reactant-complex minimum on the gas-phase potential energy surface for Al(CH₃)₃ + Si(OH)(OSiH₃)₃ → Al(CH₃)₂(OH) + Si(CH₃)(OSiH₃)₃, singlet; second reactant: a molecular model of a lone silanol; surface modeled: silica by ωB97X-D3(BJ) → r(Si–C) for the bond made in the reaction 3.54 angstrom, Mayer bond order of the Si–C bond formed in the reaction 0.04
zirconium [#194], Ag in solid solution by PBEsol on r²SCAN geometries (remark: the same calculation in r2SCAN missed its lab check) → activation energy for interstitial diffusion at equilibrium, referenced to the most stable site 2.50 eV
a-SiO₂ with a surface OH coverage of 4.1 per nm², reaction [C8H17O3P]H* + RuO4 → [C8H17O3P]ORuO2(OH)* at a full inhibitor layer of octylphosphonic acid (bound by OctPO3H2 + OH* → PC8H18O3* + H2O; 4.1 per nm²), less one molecule per cell,, 1.45 nm² cell by r²SCAN+rVV10 (remark: an unconfirmed saddle; one patch of a glass that a learned potential made; the reference layer relaxed to a lower form; the slab has a lower form) → dTS(H–O), reacting atoms 1.15 angstrom, dTS(C–O), reacting atoms 2.35 angstrom, dTS(C–H), reacting atoms 1.43 angstrom
reaction SbCl₂Br(g) + e⁻ → SbCl₂(g) + Br⁻(g) by PBE0-D3(BJ)//ωB97X-D3(BJ) (remark: not checked against measurements) → thermochemical threshold at 0 K -0.44 eV